First-principles data

Mo$_3$Se$_2$S$_{20}$ (space group P1) was studied in r²SCAN+rVV10, where its magnetic moment equals 0.00 μB/atom.